Simulation summary

an O vacancy near the interface of orthorhombic Hf0.5Zr0.5O2(100) on amorphous SiO2, 3.0 Å into the orthorhombic Hf0.5Zr0.5O2 from interface 1, at a site bonded to 2 Hf + 2 Zr / TASK (remark: one site in one model; the same calculation in HSE06 missed its lab check) / Fermi energy, from the orthorhombic Hf₀.₅Zr₀.₅O₂ VBM, at which charge states +1 and 0 are equally stable 3.70 eV / Fermi energy, from the orthorhombic Hf₀.₅Zr₀.₅O₂ VBM, at which charge states 0 and -1 are equally stable 4.64 eV / Fermi energy, from the orthorhombic Hf₀.₅Zr₀.₅O₂ VBM, at which charge states -1 and -2 are equally stable 4.73 eV
the reaction Mo(C2H5)Cl3* → Mo(C2H4)Cl3* + H* on Mo(110) / RPBE//rev-vdW-DF2 (remark: a bond is so stretched that an adsorbate may be little more than its pieces) / activation energy from the adsorbed reactant 0.85 eV
beta-Si₃N₄, substitutional zinc on the silicon site (ZnSi), ground-state structure at each charge state q / r2SCAN (remark: the supercell may bias an open shell's anisotropy; not checked against measurements) / algebraically smallest eigenvalue of Pij, the elastic dipole tensor, in the 0 charge state (positive if the crystal expands) 10.6 eV / second-largest principal component of the elastic dipole tensor for charge state 0 (positive if the defect expands the lattice) 11.6 eV / elastic dipole tensor, max. principal value (q = 0, > 0 for expansion) 17.5 eV
amorphous multicomponent oxide with In, Ga and Zn cations in a mole ratio of 2:1:1, Ga atom (bonded to 5 O; 3.93 Å from the defect) at an O vacancy (charge +2; the missing O was bonded to 3 In and 1 Zn; nearest metals In at 2.2 Å, In at 2.2 Å, In at 2.4 Å, Zn at 2.9 Å and In at 3.6 Å) / HSE06 on r2SCAN geometries (remark: such values missed their lab check; a learned potential made the glass; includes a lasting rearrangement of the glass) / gallium-71 quadrupolar coupling C_Q 12.4 MHz
InGaZnO4 in P2/m, Mg on Zn's site next to Si on Ga's site, Ga and Zn ordered in rows, charge +1, C1 symmetry, local vibrational mode: the highest of 4, mainly a stretch of O-Si / r2SCAN (remark: its lab check passed, but had no case like this) / harm. freq. 911 cm⁻¹ / harmonic frequency with the defect's ²⁸Si replaced by ³⁰Si 899 cm⁻¹ / harmonic frequency ω with an O atom 1.63 Å away from the defect's Si labeled as ¹⁸O instead of ¹⁶O 886 cm⁻¹
gas-phase reaction Ru(cyclo[CHCHCHCHN])(EtCp) + Si(OH)(OSiH3)3 → Ru(EtCp)(OH) + Si(OSiH3)3(cyclo[NCHCHCHCH]), second reactant: a molecular model of a lone silanol; surface modeled: silica / transition-state theory with Eckart tunneling on ωB97M-V//ωB97X-D3(BJ) (remark: not checked against measurements; in ωB97M-V at 300 °C it's limited by the products' separation, so only an upper bound) / decadic logarithm of the reaction rate constant in cm³ per molecule per second at 100 °C in the high-pressure limit -39.7 / decadic logarithm of the reaction rate constant in cm³ per molecule per second at 200 °C in the high-pressure limit -33.2 / decadic logarithm of the reaction rate constant in cm³ per molecule per second at 300 °C in the high-pressure limit -28.9 / decadic logarithm of the reaction rate constant in cm³ per molecule per second at 400 °C in the high-pressure limit -26.0
bare Rh(111) surface, reaction SiH2Cl* → SiH2* + Cl* (further dissociation; following SiH2Cl2 → SiH2Cl* + Cl*; the grafted Si is bonded to three Rh of the surface), 0.99 nm² surface cell / r2SCAN+rVV10 (remark: r2SCAN+rVV10's magnetism here may be an artefact) / transition-state interatomic distance of the Si–Cl bond broken in the reaction 2.69 Å / νi(TS), lower bound 93 cm⁻¹
interstitial H in a stack of amorphous HfO2 between TaN(001) electrodes with 4.8 more O per nm², 1.8 Å from the electrode's outer plane at interface 1, 8.0×10¹³ per cm² / r2SCAN (remark: one site in one model; not checked against measurements) / formation energy with EF at the electrode Fermi level, relative to H₂ molecules 0.28 eV
gas-phase reaction Rh(CH2CHCH2)(CO)2 → Rh(CO)2 + CH2CHCH2 / ωB97M-V//PBE0-D3(BJ) (remark: not checked against measurements) / heat of reaction, ΔH, at 298 K 320.7 kJ/mol
amorphous multicomponent oxide with In, Ga and Zn cations in a mole ratio of 1:1:2, O atom (neighbours Ga at 1.84 Å (which has 4 O), Ga at 1.89 Å (5 O), Zn at 1.92 Å (5 O)), melt-quench model no. 2, without defects, 1 eV smearing, energy calibration from the experimental ZnO peak position / r2SCAN with half a core hole (remark: such values missed their lab check; a learned potential made the glass) / oxygen K-edge XAS onset (0.25 Mb cross-section threshold) 532.82 eV / normalized first moment of the O K-edge XAS spectrum over 528–548 eV 539.36 eV / position of the 1st of 2 absorption peaks at the O K edge 535.1 eV / E_peak (O K-edge XAS, 2nd of 2 peaks) 539.3 eV
bare TiN(100), MoF6 adsorbed on a full inhibitor layer of acetic acid (bound by AcOH → C2H3O2* + ½ H2; 5.6 per nm²), 1.78 nm² cell / r2SCAN+rVV10 (remark: the adsorbed precursor is ionized, so this holds only at about one per cell) / d(F_mol···H_inh), shortest 2.29 Å / height of the precursor Mo atom above the topmost heavy atom of the undisturbed layer 2.4 Å / net molecular charge in the adsorbed state (Bader partitioning) -0.88 e
zinc-blende SiGe in F-43m, Ga on Si's site next to interstitial H, an ordered alloy, charge 0, Cs symmetry, local vibrational mode: the 2nd highest of 4 found about its light atoms, in a phonon gap / r2SCAN (remark: its lab check passed, but had no case like this; less sure, as it changed much in a smaller cell) / harm. freq. 333 cm⁻¹